crystal  space group  system  method  remark  result
Sc2ZrGa9  #123  neutral point defect V(Ga) (site 4 of 4), supercell of 24 atoms  r2SCAN  -  average nearest-neighbor outward relaxation at the defect site -0.039 angstrom; maximum host-atom displacement 0.191 angstrom
V4Mo3Fe  #123  neutral point defect Fe(Mo) (8-fold site), supercell of 32 atoms  PBEsol  -  average nearest-neighbor outward relaxation at the defect site -0.031 angstrom; maximum host-atom displacement 0.041 angstrom
InGaB2P4  #38  neutral point defect P(Ga), supercell of 32 atoms  r2SCAN  -  average nearest-neighbor outward relaxation at the defect site 0.043 angstrom; maximum host-atom displacement 0.110 angstrom
Co3NiO8  #166  neutral point defect Ni(Co), supercell of 24 atoms  r²SCAN+rVV10  -  average nearest-neighbor outward relaxation at the defect site 0.002 angstrom
Ag6Cu  #148  neutral point defect Cu(Ag), supercell of 28 atoms  r2SCAN  -  average nearest-neighbor outward relaxation at the defect site -0.045 angstrom; maximum host-atom displacement 0.070 angstrom
SrYPt2P2  P-3m1  neutral Pt-on-Y antisite, 24-atom cell  r2SCAN  -  average nearest-neighbor outward relaxation at the defect site -0.050 angstrom; maximum host-atom displacement 0.168 angstrom
IrRh7  #225  neutral point defect V(Rh) (next to 2 Ir and 10 Rh), supercell of 32 atoms  r2SCAN  -  average nearest-neighbor outward relaxation at the defect site -0.017 angstrom; maximum host-atom displacement 0.024 angstrom
TlCuMnSe2  #119  neutral point defect V(Cu), supercell of 25 atoms  r2SCAN  not the ground state  average nearest-neighbor outward relaxation at the defect site 0.005 angstrom; maximum host-atom displacement 0.129 angstrom
TiTaNb  #156  neutral point defect V(Ta), supercell of 27 atoms  r2SCAN  -  average nearest-neighbor outward relaxation at the defect site -0.053 angstrom; maximum host-atom displacement 0.299 angstrom
HfIrCoAl  F-43m  neutral Co-on-Hf antisite, 32-atom cell  r2SCAN  -  average nearest-neighbor outward relaxation at the defect site -0.120 angstrom; maximum host-atom displacement 0.166 angstrom
SrScAs  #129  neutral point defect V(As), supercell of 48 atoms  r2SCAN  -  average nearest-neighbor outward relaxation at the defect site 0.002 angstrom; maximum host-atom displacement 0.082 angstrom
La3CdAlS7  #173  neutral point defect V(S) (site 1 of 3), supercell of 24 atoms  HSE06  -  average nearest-neighbor outward relaxation at the defect site -0.346 angstrom; maximum host-atom displacement 0.346 angstrom
YAsTe  P4/nmm  neutral Te vacancy, 48-atom cell  r2SCAN  -  average nearest-neighbor outward relaxation at the defect site 0.156 angstrom; maximum host-atom displacement 0.195 angstrom
WTiSi3C5  P3m1  neutral C vacancy (next to 3 Si and 1 W), 40-atom cell  r2SCAN  -  average nearest-neighbor outward relaxation at the defect site -0.133 angstrom; maximum host-atom displacement 0.368 angstrom
LaIr2Ga2  I4/mmm  neutral Ga vacancy, 25-atom cell  r2SCAN  -  average nearest-neighbor outward relaxation at the defect site -0.152 angstrom; maximum host-atom displacement 0.206 angstrom
ordered Sn0.0625Si0.4375Ge0.5  #38  neutral point defect Sn(Si) (site 3 of 4), supercell of 48 atoms  r2SCAN  -  average nearest-neighbor outward relaxation at the defect site 0.171 angstrom; maximum host-atom displacement 0.172 angstrom
Pt3Pd3GeSi2  P3  neutral Ge-on-Pt antisite, 27-atom cell  r2SCAN  -  average nearest-neighbor outward relaxation at the defect site 0.164 angstrom; maximum host-atom displacement 0.261 angstrom
CsBC4N4  C2/c  neutral B vacancy, 40-atom cell  HSE06  -  average nearest-neighbor outward relaxation at the defect site -0.218 angstrom; maximum host-atom displacement 0.872 angstrom
W2Ru3Ir3  Pm  neutral W vacancy (site 1 of 2), 32-atom cell  r2SCAN  -  average nearest-neighbor outward relaxation at the defect site -0.018 angstrom; maximum host-atom displacement 0.081 angstrom
La5GeSe4  #87  neutral point defect V(La) (next to 2 Ge and 4 Se), supercell of 30 atoms  r2SCAN  -  average nearest-neighbor outward relaxation at the defect site 0.074 angstrom; maximum host-atom displacement 0.078 angstrom
Y6ScGaN8  P2/m  neutral Y vacancy (site 3 of 4), 32-atom cell  r2SCAN  -  average nearest-neighbor outward relaxation at the defect site 0.127 angstrom; maximum host-atom displacement 0.464 angstrom
Ag3Al  #123  neutral point defect V(Ag) (site 3 of 4), supercell of 32 atoms  r2SCAN  -  average nearest-neighbor outward relaxation at the defect site -0.049 angstrom; maximum host-atom displacement 0.127 angstrom
SrIn8  #139  neutral point defect V(In) (next to 11 In and 1 Sr), supercell of 27 atoms  PBEsol  -  average nearest-neighbor outward relaxation at the defect site -0.034 angstrom; maximum host-atom displacement 0.666 angstrom
ordered MgIn0.8Ga0.2  #123  neutral point defect V(Ga), supercell of 40 atoms  r2SCAN  -  average nearest-neighbor outward relaxation at the defect site -0.090 angstrom; maximum host-atom displacement 0.177 angstrom
Ga3AlP2Sb2  P3m1  neutral Sb vacancy (next to 3 Al and 1 Ga), 32-atom cell  r2SCAN  -  average nearest-neighbor outward relaxation at the defect site -0.180 angstrom; maximum host-atom displacement 0.446 angstrom
BaMgAl2Si  Imm2  neutral Mg-on-Al antisite (4-fold site), 25-atom cell  r2SCAN  -  average nearest-neighbor outward relaxation at the defect site 0.079 angstrom; maximum host-atom displacement 0.091 angstrom
Mg15Si  P-6m2  neutral Mg vacancy (site 5 of 5), 48-atom cell  r2SCAN  -  average nearest-neighbor outward relaxation at the defect site -0.040 angstrom; maximum host-atom displacement 0.183 angstrom
Sc2Zn3Si  Fmmm  neutral Sc vacancy (next to 2 Sc, 4 Si and 8 Zn), 36-atom cell  r2SCAN  -  average nearest-neighbor outward relaxation at the defect site -0.080 angstrom; maximum host-atom displacement 0.180 angstrom
RhAg3Zn4  P4/mmm  neutral Zn-on-Rh antisite, 32-atom cell  r2SCAN  -  average nearest-neighbor outward relaxation at the defect site 0.072 angstrom; maximum host-atom displacement 0.184 angstrom
TaMnIrRh  I-4m2  neutral Ir-on-Mn antisite, 32-atom cell  PBEsol  -  average nearest-neighbor outward relaxation at the defect site -0.002 angstrom; maximum host-atom displacement 0.054 angstrom
CuCdAlS3  #8  neutral point defect Cd(Al), supercell of 36 atoms  PBEsol  -  average nearest-neighbor outward relaxation at the defect site 0.201 angstrom; maximum host-atom displacement 0.213 angstrom
MgIn2SnO6  R3  neutral Mg vacancy, 40-atom cell  r2SCAN  -  average nearest-neighbor outward relaxation at the defect site 0.138 angstrom; maximum host-atom displacement 0.212 angstrom